Simulation summary

MgZnO2 (P3m1), +1% biaxial strain in the (0001) plane by SevenNet-l3i5 (machine-learned potential) → E(ε) − E(0) 1.459 meV per atom, avg. in-plane stress (+ = tension) 1.872 GPa
PtHfSe4 (P2/m), +1.6% equibiaxial strain in (100), other strain components zero by PBE+D3(BJ) → E(ε) − E(0) 4.341 meV per atom, avg. in-plane stress (+ = tension) 2.052 GPa
willemite-II Si3N4, ε_[001] = +2%, uniaxial by DFT (PBE) → E(ε) − E(0) 2.868 meV per atom, σ (uniaxial, tension positive) 4.843 GPa
t-HfO2, -1% biaxial strain parallel to (001) by DFT (PBE) → E(ε) − E(0) 4.336 meV per atom, avg. in-plane stress (+ = tension) -5.902 GPa
2H-AlCuO2, -4.5% [0001] uniaxial strain, lateral dimensions fixed by CHGNet 0.3.0 (machine-learned potential) → E(ε) − E(0) 33.46 meV per atom, σ (uniaxial, tension positive) -25.30 GPa
CSi3 (P3m1), ε_[0001] = -2.4%, uniaxial by DFT (PBE) (remark: doubtful) → E(ε) − E(0) 7.179 meV per atom
RbC8 (Fddd), ε_[010] = +1.2%, uniaxial by PET-OMAD-S (machine-learned potential) → E(ε) − E(0) 3.395 meV per atom, σ (uniaxial, tension positive) 6.840 GPa
4H-SiC, ε_[0001] = -0.5%, uniaxial by GFN1-xTB (tight binding) → E(ε) − E(0) 0.384 meV per atom, σ (uniaxial, tension positive) -2.170 GPa
glaserite-type Cr2NaK3O8, ε_[0001] = -2%, uniaxial by DFT (PBE) → E(ε) − E(0) 1.510 meV per atom, σ (uniaxial, tension positive) -1.350 GPa
δ-AuSn (P63/mmc), +1% biaxial strain in the (10-10) plane by PET-OMat-S (machine-learned potential) → E(ε) − E(0) 1.120 meV per atom, avg. in-plane stress (+ = tension) 0.791 GPa
Ti2ZrHfN4 (Pmmm), +2.4% equibiaxial strain in (100), other strain components zero by SevenNet-l3i5 (machine-learned potential) → E(ε) − E(0) 23.11 meV per atom, avg. in-plane stress (+ = tension) 13.45 GPa
cubic TiSrO3 (Pm-3m), +0.5% biaxial strain parallel to (001) by SevenNet-l3i5+D3(BJ) (machine-learned potential) → E(ε) − E(0) 0.657 meV per atom, avg. in-plane stress (+ = tension) 1.735 GPa
NbWMo2S8 (Cm), +2.4% uniaxial strain along [010], other dimensions held by GFN1-xTB (tight binding) → E(ε) − E(0) 4.456 meV per atom, σ (uniaxial, tension positive) 3.424 GPa
Ta2LiNaO6 (R3), -3% biaxial strain parallel to (10-10) by SevenNet-l3i5 (machine-learned potential) → E(ε) − E(0) 15.96 meV per atom, avg. in-plane stress (+ = tension) -7.454 GPa
Sn6CuAg5 (P-3m1), -0.5% biaxial strain parallel to (0001) by DFT (LDA) (remark: doubtful) → E(ε) − E(0) 0.678 meV per atom
Bi2Sb4Se2Te7 (Cm), -1.5% biaxial strain in the (100) plane by PBE+D3(BJ) → E(ε) − E(0) 3.692 meV per atom, avg. in-plane stress (+ = tension) -1.306 GPa
GaAlO3 (R3m), +1.6% biaxial strain in the (11-20) plane by MACE-MPA-0 (machine-learned potential) → E(ε) − E(0) 4.886 meV per atom, avg. in-plane stress (+ = tension) 4.928 GPa
ordered InP0.5Sb0.5 (P3m1), ε_[0001] = +1%, uniaxial by DFT (LDA) → E(ε) − E(0) 0.878 meV per atom, σ (uniaxial, tension positive) 0.965 GPa
ordered Sn0.2Si0.3Ge0.5 (R3m), -0.75% biaxial strain parallel to (11-20) by PET-OMat-S (machine-learned potential) → E(ε) − E(0) 1.082 meV per atom, avg. in-plane stress (+ = tension) -0.959 GPa
Hg3Cd3MgTe7 (R3m), +2% equibiaxial strain in (0001), other strain components zero by PET-OMat-S (machine-learned potential) → E(ε) − E(0) 6.980 meV per atom, avg. in-plane stress (+ = tension) 1.484 GPa
Al6P5N (P31m), +2.4% biaxial strain parallel to (0001) by PET-OMAD-S (machine-learned potential) → E(ε) − E(0) 12.94 meV per atom, avg. in-plane stress (+ = tension) 4.561 GPa
TlInS3 (R3m), +2% biaxial strain in the (0001) plane, other dimensions held by PBE+D3(BJ) → E(ε) − E(0) 7.502 meV per atom, avg. in-plane stress (+ = tension) 2.706 GPa
Ir3CoHf4Sb4 (P-43m), ε_[111] = +1.5%, uniaxial by MACE-MPA-0 (machine-learned potential) → E(ε) − E(0) 2.499 meV per atom, σ (uniaxial, tension positive) 2.639 GPa
ordered GaP0.4As0.6 (I-4m2), ε_[100] = +1%, uniaxial by GFN1-xTB (tight binding) → E(ε) − E(0) 0.620 meV per atom, σ (uniaxial, tension positive) 0.856 GPa
In2PAs (P-4m2), +1.5% biaxial strain in the (001) plane by DFT (LDA) → E(ε) − E(0) 2.829 meV per atom, avg. in-plane stress (+ = tension) 1.167 GPa
gray selenium (Se), +1% biaxial strain parallel to (0001) by PET-MAD-S 1.6+D3(BJ) (machine-learned potential) (remark: doubtful: it relaxed to a cell whose proportions differ from the given one's by over 8%) → E(ε) − E(0) 0.279 meV per atom, avg. in-plane stress (+ = tension) 0.155 GPa
HfZrCSe (R3m), -1.2% biaxial strain in the (0001) plane by WC → E(ε) − E(0) 4.779 meV per atom, avg. in-plane stress (+ = tension) -3.939 GPa
ordered Ga0.5Al0.5N (R-3m), +2% equibiaxial strain in (0001), other strain components zero by DFT (LDA) → E(ε) − E(0) 14.25 meV per atom, avg. in-plane stress (+ = tension) 13.24 GPa
ZrO2 (P42/nmc), -1% biaxial strain parallel to (001) by DFT (PBEsol) → E(ε) − E(0) 4.304 meV per atom, avg. in-plane stress (+ = tension) -5.875 GPa
alpha-GeTe (R3m), ε_[11-20] = +1.5%, uniaxial by PET-MAD-S 1.6 (machine-learned potential) → E(ε) − E(0) 1.173 meV per atom, σ (uniaxial, tension positive) 0.886 GPa
PdAg2O2 (Immm), +1.5% [010]/[001] shear strain by AM05 → E(ε) − E(0) -0.043 meV per atom, τ -0.067 GPa
SnTi2Ba3O9 (Cmmm), ε_[100] = +2.4%, uniaxial by SevenNet-0 (machine-learned potential) → E(ε) − E(0) 5.700 meV per atom, σ (uniaxial, tension positive) 5.511 GPa